Compound  Symmetry  Case  Theory  Remark  Result
ordered Hf0.5Zr0.5O2  Pc  Hf-site Mg complexed with a missing O atom, polar orthorhombic phase, Hf and Zr in alternate (001) planes, charge -1, spin 1/2, on the O site with 2 Hf and 1 Zr at a mean 2.11 Å, about C1 symmetry, nucleus: Hf with 6 O at 2.01 to 2.23 Å, 3.58 Å from the atom with the most spin  HSE06  -  Voronoi atomic spin population ρ 0.181 electrons; net s-electron spin within the atom's projector augmented-wave sphere 0.003 electrons; PAW-sphere p spin population of the atom 0.006 electrons; d-orbital spin population in the atom's PAW sphere 0.067 electrons
amorphous In-Zn oxide (In:Zn = 1:1)  -  O atom (bonded to 3 In; 1.62 Å from the defect) at interstitial H (charge -1; as a hydroxyl; nearest metals In at 2.5 Å, In at 2.7 Å, In at 2.8 Å, In at 2.8 Å and In at 3.1 Å)  HSE06 on r2SCAN geometries  such values missed their lab check; a learned potential made the glass; it may ionize in a larger cell; metals trap two of the electrons, and in HSE06 such forms are almost never as stable as charge +1  C_Q (e²qQ/h) of ¹⁷O 3.76 MHz
atomic iodine on Ir(111) at a preadsorbed hfac coverage of 1.9 nm⁻²  -  1.61 nm² cell, hfac: hexafluoroacetylacetonate  optB88-vdW//rev-vdW-DF2  the same calculation in rev-vdW-DF2 missed its lab check on clean surfaces  adsorption energy ΔE_ads (exothermic negative) -2.99 eV
the reaction Al(acac)I2* → Al(acac)I* + I* on Al/Cu-terminated η2-CuAl(001) (axes b < c < a)  -  acac: acetylacetonate  optB88-vdW//rev-vdW-DF2  this method puts whole depositions too far uphill  reaction energy E_rxn, non-interacting separate adsorbates -0.66 eV
monoclinic Ga2O3  -  O-site N complexed with Ga-site Zn, charge +3, spin 1/2, on the Ga site with 4 O at a mean 1.84 Å and the O site with 3 Ga at a mean 1.91 Å, about Cs symmetry, nucleus: O with 1 Zn at 1.92 Å and 3 Ga at 1.94 to 2.00 Å, 2.6 Å from the atom with the most spin  r2SCAN on HSE06 geometries  in a test radical the isotropic part was over 25% off the all-electron value  isotropic ¹⁷O HFCC -3.57 MHz; axial component of the ¹⁷O hyperfine tensor, (A∥ − A_iso)/2 -4.73 MHz
adsorbed CH3CH2OH on Ru(0001) with preadsorbed F at 11.8 atoms/nm²  -  1.02 nm² cell  rev-vdW-DF2  -  shortest O–Ru bond length between adsorbate and surface 2.06 Å; max. C-H bond length (adsorbate) 1.10 Å; C–C bond distance in the adsorbate 1.51 Å; C–O bond length in the adsorbate 1.47 Å; O–H bond length in the adsorbate 1.01 Å
interstitial H near the interface of amorphous Al2O3 on bixbyite In2O3(001)  -  0.6 Å into the amorphous Al2O3 from interface 2, bonded to 1 O at charge +1, bonded to 2 Al at charge -1  TASK  one site in one model; a metastable level in HSE06; its depth differs with its charge; the same calculation in HSE06 missed its lab check  ε(0/-1) relative to the valence band maximum of bixbyite In2O3 1.44 eV
NiSi2  Fm-3m  Rh on Ni's site  RPBE on r2SCAN geometries  not checked against measurements  defect formation energy of dissolved Rh, chemical potentials fixed by bulk Rh and bulk Ni -0.62 eV
wz-AlN:Mg,Si with 16.7% Mg and 16.7% Si as percentages of all cation sites  -  (0001) film at +2% biaxial strain, one quasi-random Al32Mg8Si8N48 cell, uniform polarization reversal through the layered hexagonal structure  r2SCAN+rVV10  -  mean distance moved by the anions relative to the cations 1.104 Å; effective anion charge averaged over the switching path -3.04 e
missing O atom near the interface of amorphous HfO2 with amorphous In3GaZn2O8  -  2.0 Å into the amorphous In3GaZn2O8 from interface 2, total charge 0, reaction: the O vacancy + H2 → 2 H on its cations  r2SCAN + transition-state theory with a kT/h prefactor  one path at one site in one model; only one step of a longer route, starting from an intermediate; not checked against measurements  lg(kf/s⁻¹), ZPE-corrected, at 125 °C 6.3; lg(kf/s⁻¹), ZPE-corrected, at 400 °C 9.2; zero-point-corrected log10 of the reverse reaction rate in s⁻¹ at 125 °C 4.0; zero-point-corrected log10 of the reverse reaction rate in s⁻¹ at 400 °C 7.9
bixbyite In2O3  Ia-3  In-site Si complexed with In-site Zn, charge +1, spin 1/2, on the In site with 6 O at a mean 2.19 Å and the In site with 6 O at a mean 2.19 Å, about C1 symmetry, nucleus: Zn with 5 O at 2.03 to 2.21 Å, part of the defect, 4.54 Å from the atom with the most spin  r2SCAN on HSE06 geometries  a lower, rearranged state exists  zinc-67 nuclear quadrupole coupling constant (NQCC) -15.8 MHz; Voronoi atomic spin population ρ 0.000 electrons
amorphous oxide with a metal composition of In:Ga:Zn = 1:2:1  -  Ga atom (with a share of the trapped electrons; neighbours O at 1.91, 1.92 and 1.93 Å; nearest metal Ga at 2.57 Å; 1.44 Å from the defect) at an O vacancy (charge 0; the missing O was bonded to 1 In and 2 Ga; nearest metals Ga at 1.4 Å, Ga at 1.5 Å, In at 3.3 Å, In at 3.4 Å and Ga at 3.5 Å)  LAK ΔSCF on r2SCAN geometries  not checked against measurements; a learned potential made the glass; includes a lasting rearrangement of the glass  ΔEB(Ga 2p) with respect to the pristine-film Ga average -0.23 eV
clean W(110)  -  surface W atom (bonded to 10 W, and to C and Co of the adsorbate; level with the adsorbate-free surface's top heavy atom) beside the adsorbed product of the step Co(C5H5)(CO)* → Co(C5H5)* + CO* (earlier: CoCp(CO)2 dissociates at its bond to CO), coverage 0.88 per nm²  r2SCAN+rVV10  the product may have lower forms  W-W bond length (min) 2.69 Å; longest W–W bond 3.19 Å; length of the W-C bond to the adsorbed species 2.68 Å; length of the W-Co bond to the adsorbed species 2.74 Å
bare Rh(111)  -  I atom (bonded to H, and to 3 Rh of the surface) of intact adsorbed HI, coverage 1.01 per nm²  r2SCAN ΔSCF on r2SCAN+rVV10 geometries  its lab check passed, but had no case like this; at best metastable, as a reacted form is lower  BE(I 3d5/2) relative to the Fermi edge with single-line experimental calibration 620.83 eV
monoclinic HfO2  -  Hf-site Al complexed with Hf-site Nb, charge -1, spin 1/2, about C1 symmetry, nucleus: Hf with 7 O at 2.04 to 2.26 Å, 3.47 Å from the atom with the most spin  PBEsol on HSE06 geometries  -  Voronoi atomic spin population ρ 0.009 electrons
SiH3N(CH3)2* dissociating to SiH2N(CH3)2* + H* on Co/Si-terminated CoSi(100) at 0.6 iPr-dad/nm²  -  1.56 nm² cell, iPr-dad: 1,4-diisopropyl-1,4-diazabutadiene  harmonic transition-state theory on r2SCAN+rVV10//rev-vdW-DF2  the same calculation in rev-vdW-DF2 missed its lab check on clean surfaces' barriers; the slab's lower magnetic state isn't used; may be too fast, as any rise to the separated fragments isn't counted  log10 of the unblocked reaction probability per gas-surface encounter at 300 °C (no blocking by the layer) 0.0